First-principles data

Q: What does r2SCAN give for rhombohedral Rb2LiPbF6 in R-3m?
A: The mean electron mass is 2.50 m_e.

Q: What does r2SCAN give for orthorhombic Mg5Pt in Pmma?
A: The electrons per atom (filled shells, Pt 5d) is 9.6 and the band centre from the Fermi level (filled shells, Pt 5d) is -3.60 eV.

Q: What does r2SCAN+U give for natrochalcite-type RbCu2H3Se2O10?
A: The energy of formation is -1.06 eV/atom.

Task: estimate the r2SCAN result for orthorhombic Ba2Pd3Si5 in Ibam.
Answer: mean Bader basin volume (Ba) 23.6 Å³, mean Bader basin volume (Pd) 21.0 Å³ and mean Bader basin volume (Si) 17.7 Å³

Q: What does HSE06 give for Li3Sc3GeSe8 in R-3m?
A: The calculated band gap is 0.06 eV.

Q: What does r2SCAN+U give for monoclinic CrTaMoO6 in C2/c?
A: The bulk modulus is 228 GPa.

Task: estimate the r2SCAN+rVV10 shifted to the HSE06 gap result for monoclinic C9H16O5S in P2_1.
Answer: onset of direct absorption at 1 per μm 6.28 eV, calculated onset above band gap 0.04 eV, onset of direct absorption at 10 per μm 7.59 eV, direct absorption at 589 nm 0.00 per μm and efficiency of an ideal solar cell 0.5 μm thick by direct absorption 0.0 %

Q: What does r2SCAN give for cubic V6CrSi in Pm-3?
A: The permittivity at 633 nm (ε1) is -3.8 and the permittivity at 633 nm (ε2) is 30.